## zinc-blende GaP (F-43m, No. 216), Ta-on-Ga substitution
r2SCAN with HSE06 band edges results
ZPL position for electron capture by a center of charge +1: 1.46 eV
structural relaxation energy after a defect of charge +1 captures an electron: 0.14 eV
avg. phonon energy (e⁻ capture at q = +1): 30 meV
lower limit of the Huang-Rhys parameter for electron capture at q = +1: 4.8
classical ΔEb for nonradiative electron capture at charge +1: 2.99 eV
spectral width of the emission at room temperature (e⁻ capture, initial q = +1): 0.21 eV

## w-AlN, Zr-on-Al substitution
HSE results
remark: this method missed its lab check on levels
zero-phonon line energy E_ZPL for capture of a hole by the defect with charge 0: 4.57 eV
lattice relaxation energy for hole capture by the 0 charge state: 0.78 eV
average phonon energy ⟨ħω⟩ for hole trapping at a defect of charge 0: 80 meV
lower bound to the Huang-Rhys S factor for hole capture at a centre in charge state 0: 9.8
classical activation energy for non-radiative capture of a hole by the defect with charge 0: 4.57 eV
free-to-bound emission peak (radiative hole capture, initial q = 0): 3.79 eV

## 2H-MoS2 (P63/mmc, No. 194), Ce-on-Mo substitution
HSE results
remark: not checked against measurements
ZPL position for electron capture by a center of charge -1: 0.73 eV
structural relaxation energy after a defect of charge -1 captures an electron: 0.02 eV
photoluminescence peak energy for radiative recombination of a conduction-band electron with the defect in charge state -1: 0.70 eV
spectral width of the emission at room temperature (e⁻ capture, initial q = -1): 0.08 eV

## ordered Sc0.125Al0.875N (Cm, No. 8), Zr-on-Al substitution, ordered compound, not a random alloy, Wyckoff site 2a, 4 × N at d_avg = 1.91 Å
HSE results
remark: this method missed its lab check on levels
zero-phonon line energy E_ZPL for capture of a hole by the defect with charge 0: 4.29 eV
lattice relaxation energy for hole capture by the 0 charge state: 0.83 eV
average phonon energy ⟨ħω⟩ for hole trapping at a defect of charge 0: 73 meV
lower bound to the Huang-Rhys S factor for hole capture at a centre in charge state 0: 11.3
classical activation energy for non-radiative capture of a hole by the defect with charge 0: 3.62 eV
free-to-bound emission peak (radiative hole capture, initial q = 0): 3.46 eV

## Si2ON2 (Cmc21, No. 36), Ir-on-Si substitution
r2SCAN with HSE06 band edges results
zero-phonon line energy E_ZPL for capture of a hole by the defect with charge -1: 3.49 eV
lattice relaxation energy for hole capture by the -1 charge state: 0.95 eV
average phonon energy ⟨ħω⟩ for hole trapping at a defect of charge -1: 78 meV
classical activation energy for non-radiative capture of a hole by the defect with charge -1: 1.71 eV
full width at half maximum of the emission band at room temperature for hole capture at charge -1: 0.67 eV

## tetragonal rutile SnO2, Ir-on-Sn substitution
r2SCAN with HSE06 band edges results
zero-phonon line energy E_ZPL for capture of a hole by the defect with charge 0: 1.99 eV
lattice relaxation energy for hole capture by the 0 charge state: 0.58 eV
average phonon energy ⟨ħω⟩ for hole trapping at a defect of charge 0: 79 meV
lower bound to the Huang-Rhys S factor for hole capture at a centre in charge state 0: 7.4
classical activation energy for non-radiative capture of a hole by the defect with charge 0: 0.85 eV
full width at half maximum of the emission band at room temperature for hole capture at charge 0: 0.53 eV

## 1T-HfS2 (P-3m1), As on Hf's site
DD-RSH-CAM results
remark: may be too shallow; a less sure level; this method missed its lab check on levels
ZPL position for electron capture by a center of charge 0: 1.53 eV
structural relaxation energy after a defect of charge 0 captures an electron: 0.38 eV
avg. phonon energy (e⁻ capture at q = 0): 33 meV
lower limit of the Huang-Rhys parameter for electron capture at q = 0: 11.6
classical ΔEb for nonradiative electron capture at charge 0: 0.88 eV
photoluminescence peak energy for radiative recombination of a conduction-band electron with the defect in charge state 0: 1.15 eV

## cubic GaAs, Ir-on-Ga substitution
HSE results
ZPL position for electron capture by a center of charge +1: 0.88 eV

## ζ-Nb2O5, Al-on-Nb substitution
DD-RSH-CAM results
remark: a charge may not be stable
ZPL position for electron capture by a center of charge -1: 2.95 eV
structural relaxation energy after a defect of charge -1 captures an electron: 1.68 eV
avg. phonon energy (e⁻ capture at q = -1): 56 meV
lower limit of the Huang-Rhys parameter for electron capture at q = -1: 29.8
classical ΔEb for nonradiative electron capture at charge -1: 0.24 eV
photoluminescence peak energy for radiative recombination of a conduction-band electron with the defect in charge state -1: 1.27 eV

## zinc-blende Ge0.5Si0.5, F-on-Ge substitution
HSE results
ZPL position for electron capture by a center of charge 0: 0.55 eV

## hexagonal BN, interstitial Fe atom
r2SCAN+rVV10 with HSE06 band edges results
remark: a lower state may be missing
zero-phonon line energy E_ZPL for capture of a hole by the defect with charge 0: 2.99 eV
lattice relaxation energy for hole capture by the 0 charge state: 0.38 eV
average phonon energy ⟨ħω⟩ for hole trapping at a defect of charge 0: 119 meV
lower bound to the Huang-Rhys S factor for hole capture at a centre in charge state 0: 3.2
classical activation energy for non-radiative capture of a hole by the defect with charge 0: 4.46 eV
full width at half maximum of the emission band at room temperature for hole capture at charge 0: 0.51 eV

## 3C-SiC (F-43m), Rh on Si's site
DD-RSH-CAM results
remark: a lower state may be missing
zero-phonon line energy E_ZPL for capture of a hole by the defect with charge 0: 1.83 eV
lattice relaxation energy for hole capture by the 0 charge state: 0.29 eV
average phonon energy ⟨ħω⟩ for hole trapping at a defect of charge 0: 84 meV
lower bound to the Huang-Rhys S factor for hole capture at a centre in charge state 0: 3.4
classical activation energy for non-radiative capture of a hole by the defect with charge 0: 2.08 eV
free-to-bound emission peak (radiative hole capture, initial q = 0): 1.55 eV

## diamond cubic Si (Fd-3m, No. 227), substitutional Gd
DD-RSH-CAM results
remark: not converged with the cell's size; a charge may not be stable; this method missed its lab check on levels
zero-phonon line energy E_ZPL for capture of a hole by the defect with charge -1: 0.60 eV

## CuAu-ordered Ga0.5Al0.5As, Zr-on-Ga substitution, alloy with an ordered atomic arrangement
HSE results
remark: this method missed its lab check on levels
zero-phonon line energy E_ZPL for capture of a hole by the defect with charge 0: 1.21 eV
lattice relaxation energy for hole capture by the 0 charge state: 0.12 eV
free-to-bound emission peak (radiative hole capture, initial q = 0): 1.09 eV
full width at half maximum of the emission band at room temperature for hole capture at charge 0: 0.18 eV

## YAl3N4 (Cm), La on Y's site, an ordered alloy
HSE results
ZPL position for electron capture by a center of charge +1: 3.23 eV
structural relaxation energy after a defect of charge +1 captures an electron: 0.84 eV
avg. phonon energy (e⁻ capture at q = +1): 68 meV
lower limit of the Huang-Rhys parameter for electron capture at q = +1: 12.3
classical ΔEb for nonradiative electron capture at charge +1: 1.69 eV
photoluminescence peak energy for radiative recombination of a conduction-band electron with the defect in charge state +1: 2.39 eV

## monoclinic ZrO2 (P21/c), interstitial Na
r2SCAN with HSE06 band edges + a polaron self-interaction correction results
remark: a lower state may be missing
zero-phonon line energy E_ZPL for capture of a hole by the defect with charge 0: 4.69 eV
lattice relaxation energy for hole capture by the 0 charge state: 0.77 eV
average phonon energy ⟨ħω⟩ for hole trapping at a defect of charge 0: 68 meV
lower bound to the Huang-Rhys S factor for hole capture at a centre in charge state 0: 11.4
classical activation energy for non-radiative capture of a hole by the defect with charge 0: 4.97 eV
full width at half maximum of the emission band at room temperature for hole capture at charge 0: 0.58 eV

## wurtzite BeO, Sb-on-Be substitution
DD-RSH-CAM results
remark: a charge may not be stable
ZPL position for electron capture by a center of charge +2: 7.03 eV
structural relaxation energy after a defect of charge +2 captures an electron: 1.37 eV
avg. phonon energy (e⁻ capture at q = +2): 102 meV
lower limit of the Huang-Rhys parameter for electron capture at q = +2: 13.4
classical ΔEb for nonradiative electron capture at charge +2: 5.85 eV
photoluminescence peak energy for radiative recombination of a conduction-band electron with the defect in charge state +2: 5.66 eV

## ordered Ga0.125Al0.875N (Cm, No. 8), Be-on-Ga substitution, alloy with an ordered atomic arrangement
r2SCAN with HSE06 band edges + a polaron self-interaction correction results
remark: this method missed its lab check on levels
ZPL position for electron capture by a center of charge 0: 4.00 eV
structural relaxation energy after a defect of charge 0 captures an electron: 1.11 eV
avg. phonon energy (e⁻ capture at q = 0): 63 meV
lower limit of the Huang-Rhys parameter for electron capture at q = 0: 17.6
classical ΔEb for nonradiative electron capture at charge 0: 1.89 eV
spectral width of the emission at room temperature (e⁻ capture, initial q = 0): 0.68 eV

## zinc-blende AlAs (F-43m, No. 216), Sr-on-Al substitution
HSE results
remark: not checked against measurements
ZPL position for electron capture by a center of charge 0: 1.29 eV
structural relaxation energy after a defect of charge 0 captures an electron: 0.36 eV
avg. phonon energy (e⁻ capture at q = 0): 28 meV
classical ΔEb for nonradiative electron capture at charge 0: 0.59 eV
photoluminescence peak energy for radiative recombination of a conduction-band electron with the defect in charge state 0: 0.93 eV
spectral width of the emission at room temperature (e⁻ capture, initial q = 0): 0.34 eV

## ZB InAs, Nb-on-In substitution
r2SCAN+rVV10 with HSE06 band edges results
remark: a charge may not be stable; this method missed its lab check on levels
ZPL position for electron capture by a center of charge +2: 0.27 eV
structural relaxation energy after a defect of charge +2 captures an electron: 0.11 eV
avg. phonon energy (e⁻ capture at q = +2): 22 meV
lower limit of the Huang-Rhys parameter for electron capture at q = +2: 5.0
classical ΔEb for nonradiative electron capture at charge +2: 0.06 eV

## cubic diamond (C), substitutional Ir
DD-RSH-CAM results
zero-phonon line energy E_ZPL for capture of a hole by the defect with charge 0: 3.38 eV
lattice relaxation energy for hole capture by the 0 charge state: 0.31 eV
average phonon energy ⟨ħω⟩ for hole trapping at a defect of charge 0: 97 meV
classical activation energy for non-radiative capture of a hole by the defect with charge 0: 7.55 eV
free-to-bound emission peak (radiative hole capture, initial q = 0): 3.07 eV
full width at half maximum of the emission band at room temperature for hole capture at charge 0: 0.42 eV

## alpha-Si3N4, Cr-on-Si substitution, 6c site, 4-fold coordinated by nitrogen, average site–N distance 1.74 Å
DD-RSH-CAM results
remark: this method missed its lab check on levels
ZPL position for electron capture by a center of charge 0: 4.29 eV
structural relaxation energy after a defect of charge 0 captures an electron: 1.03 eV
avg. phonon energy (e⁻ capture at q = 0): 111 meV
lower limit of the Huang-Rhys parameter for electron capture at q = 0: 9.3
classical ΔEb for nonradiative electron capture at charge 0: 2.57 eV
photoluminescence peak energy for radiative recombination of a conduction-band electron with the defect in charge state 0: 3.26 eV

## monoclinic HfO2 (P21/c, No. 14), vanadium-on-Hf substitution
DD-RSH-CAM results
remark: this method missed its lab check on levels
ZPL position for electron capture by a center of charge 0: 4.22 eV
structural relaxation energy after a defect of charge 0 captures an electron: 1.35 eV
avg. phonon energy (e⁻ capture at q = 0): 83 meV
lower limit of the Huang-Rhys parameter for electron capture at q = 0: 16.2
classical ΔEb for nonradiative electron capture at charge 0: 1.53 eV
photoluminescence peak energy for radiative recombination of a conduction-band electron with the defect in charge state 0: 2.87 eV

## zinc-blende InP (F-43m), Na on In's site
HSE results
ZPL position for electron capture by a center of charge -1: 0.88 eV
structural relaxation energy after a defect of charge -1 captures an electron: 0.25 eV
avg. phonon energy (e⁻ capture at q = -1): 20 meV
lower limit of the Huang-Rhys parameter for electron capture at q = -1: 12.7
classical ΔEb for nonradiative electron capture at charge -1: 0.39 eV
photoluminescence peak energy for radiative recombination of a conduction-band electron with the defect in charge state -1: 0.63 eV

## wurtzite GaN (P63mc), Ru on Ga's site
r2SCAN with HSE06 band edges + a polaron self-interaction correction results
zero-phonon line energy E_ZPL for capture of a hole by the defect with charge 0: 2.36 eV
lattice relaxation energy for hole capture by the 0 charge state: 0.55 eV
average phonon energy ⟨ħω⟩ for hole trapping at a defect of charge 0: 71 meV
lower bound to the Huang-Rhys S factor for hole capture at a centre in charge state 0: 7.7
classical activation energy for non-radiative capture of a hole by the defect with charge 0: 1.49 eV
full width at half maximum of the emission band at room temperature for hole capture at charge 0: 0.50 eV

## tetragonal BaTiO3 (P4mm), W on Ti's site
r2SCAN with HSE06 band edges + a polaron self-interaction correction results
remark: the perfect host is probably unstable at 0 K
zero-phonon line energy E_ZPL for capture of a hole by the defect with charge +1: 3.07 eV
lattice relaxation energy for hole capture by the +1 charge state: 0.57 eV
average phonon energy ⟨ħω⟩ for hole trapping at a defect of charge +1: 78 meV
lower bound to the Huang-Rhys S factor for hole capture at a centre in charge state +1: 7.2
classical activation energy for non-radiative capture of a hole by the defect with charge +1: 2.77 eV
full width at half maximum of the emission band at room temperature for hole capture at charge +1: 0.52 eV

## 2H-WSe2 (P63/mmc), Ti on W's site
r2SCAN+rVV10 with HSE06 band edges results
remark: this method missed its lab check on levels
zero-phonon line energy E_ZPL for capture of a hole by the defect with charge -2: 0.81 eV
lattice relaxation energy for hole capture by the -2 charge state: 0.01 eV
full width at half maximum of the emission band at room temperature for hole capture at charge -2: 0.06 eV

## B-Ta2O5, Cr-on-Ta substitution
DD-RSH-CAM results
remark: this method missed its lab check on levels
ZPL position for electron capture by a center of charge -1: 3.29 eV
structural relaxation energy after a defect of charge -1 captures an electron: 1.84 eV
avg. phonon energy (e⁻ capture at q = -1): 49 meV
lower limit of the Huang-Rhys parameter for electron capture at q = -1: 37.8
classical ΔEb for nonradiative electron capture at charge -1: 0.28 eV
photoluminescence peak energy for radiative recombination of a conduction-band electron with the defect in charge state -1: 1.45 eV

## ordered In0.125Al0.875N (Cm, No. 8), Ta-on-Al substitution, atomically ordered alloy, substitution at the 4b Wyckoff site, 4 neighbouring N atoms, average site–N distance 1.90 Å
DD-RSH-CAM results
zero-phonon line energy E_ZPL for capture of a hole by the defect with charge +1: 3.63 eV
lattice relaxation energy for hole capture by the +1 charge state: 0.89 eV
average phonon energy ⟨ħω⟩ for hole trapping at a defect of charge +1: 79 meV
lower bound to the Huang-Rhys S factor for hole capture at a centre in charge state +1: 11.4
classical activation energy for non-radiative capture of a hole by the defect with charge +1: 2.10 eV
free-to-bound emission peak (radiative hole capture, initial q = +1): 2.74 eV

## ZnInGaO4 (R3m, No. 160), Pb-on-Zn substitution
DD-RSH-CAM results
remark: a charge may not be stable
zero-phonon line energy E_ZPL for capture of a hole by the defect with charge +1: 3.16 eV
lattice relaxation energy for hole capture by the +1 charge state: 1.12 eV
average phonon energy ⟨ħω⟩ for hole trapping at a defect of charge +1: 66 meV
lower bound to the Huang-Rhys S factor for hole capture at a centre in charge state +1: 17.0
classical activation energy for non-radiative capture of a hole by the defect with charge +1: 0.93 eV
free-to-bound emission peak (radiative hole capture, initial q = +1): 2.04 eV

## cubic Y2O3 (Ia-3), Cl on O's site
DD-RSH-CAM results
remark: a lower state may be missing; this method missed its lab check on levels
zero-phonon line energy E_ZPL for capture of a hole by the defect with charge 0: 5.91 eV
lattice relaxation energy for hole capture by the 0 charge state: 1.18 eV
average phonon energy ⟨ħω⟩ for hole trapping at a defect of charge 0: 54 meV
lower bound to the Huang-Rhys S factor for hole capture at a centre in charge state 0: 21.9
classical activation energy for non-radiative capture of a hole by the defect with charge 0: 4.74 eV
free-to-bound emission peak (radiative hole capture, initial q = 0): 4.73 eV

## normal spinel MgAl2O4, B-on-Al substitution
r2SCAN with HSE06 band edges + a polaron self-interaction correction results
ZPL position for electron capture by a center of charge +1: 5.12 eV
structural relaxation energy after a defect of charge +1 captures an electron: 1.31 eV
avg. phonon energy (e⁻ capture at q = +1): 79 meV
lower limit of the Huang-Rhys parameter for electron capture at q = +1: 16.6
classical ΔEb for nonradiative electron capture at charge +1: 2.77 eV
spectral width of the emission at room temperature (e⁻ capture, initial q = +1): 0.79 eV